DFT results

a-SiO2 (4.1 OH/nm²), reaction O-H* + Hf(OiPr)4 → O-Hf(OiPr)3* + iPrOH (Hf(OiPr)4 = tetraisopropoxohafnium) at a full inhibitor layer of acetic acid (bound by AcOH + OH* → C2H3O2* + H2O; 3.4 per nm²), supercell area 1.45 nm², p_gas = 10 Pa
functional: transition-state theory on HSE06-D3(BJ)//r2SCAN+rVV10
remark: not checked against measurements; from a constrained structure, not a true saddle; one patch of a glass that a learned potential made; the slab has a lower form; the true top may be higher; with estimated vibrations
k_B T² d ln k/dT for the reaction from the adsorbed state at 250 °C: 0.81 eV
common logarithm of the forward reaction rate coefficient (per second, from the adsorbed state) at 250 °C: 6.2
log10 of the back-reaction rate constant in s⁻¹ at 250 °C: 9.1
log10 γ (γ = reaction probability per collision) at 250 °C: -3.7